Simulation summary

Si(001)-supported HfO2/SiO2 containing La dopants, O atom (bonded to 1 P at 1.65 Å and 1 Si at 1.66 Å with an angle of 147°; bonded to the added P; at the Si/SiO2 interface at the channel's lower face) at a Si dangling bond (backed by two Si and one O) with P in place of the Si (charge 0; 0.3 Å into the Si from the Si/SiO2 interface at the channel's lower face) in a stack / r2SCAN ΔSCF on HSE06 geometries (remark: atoms' shifts narrowly missed their lab check; one small model of the interface) / core-level O 1s binding-energy shift (relative to the same atom without the defect): 0.14 eV
baddeleyite (O2Zr), Zr-site Si adjacent to Zr-site Si, charge 0, atom: O with 2 Si at 1.67 to 1.87 Å and 1 Zr at 2.31 Å, 1.7 Å from the defect / r2SCAN ΔSCF (remark: such values missed their lab check) / core-level O 1s binding-energy shift (relative to the same site in the perfect crystal): 1.18 eV / core-level O 1s binding-energy shift (relative to the mean over O's sites in the perfect crystal): 0.95 eV / initial-state part of the O 1s shift (relative to the same site in the perfect crystal): 0.54 eV / final-state (screening) part of the O 1s shift (relative to the same site in the perfect crystal): 0.64 eV
rutile GeO2 [P42/mnm], Ge-site Sc, charge -1, atom: O with 2 Ge at 1.84 Å and 1 Sc at 2.03 Å, 2.0 Å from the defect / PBEsol ΔSCF on r2SCAN geometries (remark: such values missed their lab check) / core-level O 1s binding-energy shift (relative to the perfect crystal): -0.96 eV
amorphous Ga-Zn-O with Ga:Zn = 1:2, O atom (neighbours Zn at 1.91 Å (which has 4 O), Zn at 1.93 Å (4 O), Zn at 2.02 Å (4 O), Zn at 2.03 Å (4 O)), pristine structure from quench run 7 / LAK ΔSCF on r2SCAN geometries (remark: not checked against measurements; a learned potential made the glass) / core-level O 1s binding-energy shift (relative to its element's mean in the defect-free film): -0.46 eV
beta-Ga2O3 [C2/m], Ca on Ga's site next to interstitial Li, charge 0, on the Ga site with 6 O at 1.94 to 2.07 Å, atom: O with 1 Li at 1.79 Å, 2 Ga at 1.83 to 1.95 Å and 1 Ca at 2.23 Å, 1.8 Å from the defect / r2SCAN ΔSCF (remark: such values missed their lab check) / core-level O 1s binding-energy shift (relative to the same site in the perfect crystal): -0.27 eV / core-level O 1s binding-energy shift (relative to the mean over O's sites in the perfect crystal): -0.49 eV / initial-state part of the O 1s shift (relative to the same site in the perfect crystal): -0.44 eV / final-state (screening) part of the O 1s shift (relative to the same site in the perfect crystal): 0.17 eV
amorphous oxide with a metal composition of In:Ga:Zn = 2:3:1, O atom (of a hydroxyl; neighbours In at 2.20 Å (which has 6 O), In at 2.24 Å (5 O), In at 2.26 Å (5 O); H at 0.980 Å; 0.98 Å from the defect) at interstitial H (charge +1; as a hydroxyl; nearest metals Zn at 2.5 Å, Ga at 2.6 Å, In at 2.6 Å, In at 2.7 Å and In at 2.7 Å) / LAK ΔSCF on r2SCAN geometries (remark: a learned potential made the glass; without the cell's charged background, about 0.2 eV higher per unit of positive charge) / core-level O 1s binding-energy shift (relative to its element's mean in the defect-free film): 1.51 eV
amorphous Ga-Zn oxide (Ga:Zn = 2:1), O atom (of a hydroxyl; neighbours Ga at 2.00 Å (which has 4 O), Zn at 2.01 Å (4 O), Ga at 2.19 Å (3 O); H at 1.008 Å; 1.01 Å from the defect) at interstitial H (charge -1; as a hydroxyl; nearest metals Ga at 2.5 Å, Zn at 2.5 Å, Ga at 2.5 Å, Ga at 2.7 Å and Ga at 2.8 Å) / r2SCAN ΔSCF (remark: a learned potential made the glass; metals trap two of the electrons; without the cell's charged background, about 0.2 eV higher per unit of positive charge) / core-level O 1s binding-energy shift (relative to its element's mean in the defect-free film): 1.29 eV
a-ZrO2 on a-Al2O3, O atom (bonded to 1 Al at 1.76 Å and 2 Zr at 2.00 to 2.39 Å; 2.1 Å from the defect's centre; 0.4 Å into the amorphous ZrO2 from the interface) at an O vacancy (charge +1; spin moment 1 μB; 0.5 Å into the amorphous Al2O3 from the interface) in a stack / r2SCAN ΔSCF on HSE06 geometries (remark: atoms' shifts narrowly missed their lab check; one small model of the interface; the mean of any spin-split line) / core-level O 1s binding-energy shift (relative to the same atom without the defect): 0.28 eV